Calculated properties

| Formula | Symmetry | Case | Theory | Remark | Result |
|---|---|---|---|---|---|
| ordered WS1.5Se0.5 | No. 156 | Ta dopant on a W site (next to 3 S and 3 Se), 25% Ta doping | HSE03 | doubtful: the moment doesn't fit the electron count, so bands are partly filled on this k-mesh | theoretical gap between filled and empty levels 0.000 eV; net spin moment of the cell 0.520 μB; largest spin moment on one atom 0.301 μB |
| sphalerite (ZnS) | - | Rh dopant on a Zn site, 12.5% Rh doping | DFT-LDA | - | theoretical gap between filled and empty levels 0.000 eV |
| LiTaIrAl | No. 216 | neutral Ir vacancy defect, supercell size: 32 atoms | HSE06 hybrid DFT | - | theoretical gap between filled and empty levels 0.000 eV; net spin moment of the cell 1 μB; largest spin moment on one atom 0.095 μB |
| CaRu2O6 | No. 162 | - | r²SCAN+D3(BJ)-ATM | - | theoretical gap between filled and empty levels 0.000 eV |
| RuAl2 | I4/mmm | - | r²SCAN+rVV10 | - | theoretical gap between filled and empty levels 0.000 eV |
| In2Al5Sb7 | I-4m2 | neutral Sb vacancy (site 4 of 4), 28-atom cell | DFT (PBEsol) | - | theoretical gap between filled and empty levels 0.000 eV |
| GeBi2Te4 | No. 166 | Ti dopant on a Bi site, 1-in-8 replacement | HSE06 hybrid DFT | - | theoretical gap between filled and empty levels 1.017 eV; net spin moment of the cell 1 μB; largest spin moment on one atom 0.937 μB |
| ZrSn2Se6 | No. 164 | Sb dopant on a Se site (site 3 of 3), 1-in-24 replacement | r²SCAN+rVV10 | doubtful: the moment doesn't fit the electron count, so bands are partly filled on this k-mesh | theoretical gap between filled and empty levels 0.000 eV |
| In3GaP2Sb2 | P1 | Si substituting for Ga, 1 in 4 | HSE06 hybrid DFT | - | theoretical gap between filled and empty levels 0.000 eV |
| Bi3InS6 | No. 8 | Zn dopant on a Bi site (site 3 of 3), 1-in-9 replacement | HSE06 hybrid DFT | - | theoretical gap between filled and empty levels 0.000 eV |
| pyrochlore Ca2Ta2O7 | - | Ni dopant on a Ca site, 1-in-8 replacement | HSE06 hybrid DFT | - | theoretical gap between filled and empty levels 3.801 eV; net spin moment of the cell 2 μB; largest spin moment on one atom 1.696 μB |
| MgGeP2 | No. 115 | - | DFT-LDA | - | theoretical gap between filled and empty levels 0.139 eV |